At the DFT-PBEsol level, As₂Ga₄NSb (space group Pmm2) (remark: without LO-TO splitting) shows a highest-frequency Γ mode without LO–TO splitting of 541 cm^-1. At the GW (G0W0@PBE) level, MgO₃Ti (space group P4mm) (at 5 GPa) shows a calculated direct gap Eg,dir of 5.000 eV. When MgO3Ti (R-3) at ambient pressure is measured, the band gap is 3.7 eV (298 K). At the DFT-PBEsol level, CSi₅ (space group P3m1) shows a density of states within about 0.2 eV of the Fermi energy of 0.140 states/eV per atom, a modulus of rigidity (Hill average) of 56.96 GPa, a Hill-averaged Young's modulus of 144.1 GPa, an elastic modulus C11 of 157.5 GPa, an elastic modulus C12 of 53.61 GPa and an elastic modulus C13 of 65.48 GPa. According to DFT (LDA), Ge₂Si₂TaTi (space group F222) has an average volume per atom of 14.6 Å³ per atom. At the DFT-PBEsol level, CGeSi₂ (space group I4̄2d) (ε_biax = +2% in the (001) plane) (remark: doubtful: the gap is so narrow that the bands may be crossed or inverted) shows a calculated energy gap of 0.09 eV. According to DFT-PBEsol, CdMg₂O₄Zn (space group P4/mmm) (at 3 GPa) has an a of 4.376 Å, a cell length c of 4.376 Å, a volumetric mass density of 5.755 g cm⁻³, a ⟨dNN⟩ of 2.188 Å, a min. Mg–1NN distance of 2.188 Å and a d_max from Mg to its first coordination shell of 2.188 Å. According to DFT-r2SCAN, GeNbSi₃W (space group Cm) (at 4 GPa) has a d_max from Nb to its first coordination shell of 2.703 Å and a relative change in volume ΔV/V0 of -1.950 %. According to DFT-PBEsol, alpha-Ti (space group P6₃/mmc) (+2.25% axial strain in the [0001] direction) has a mean transverse normal strain of -0.657 %.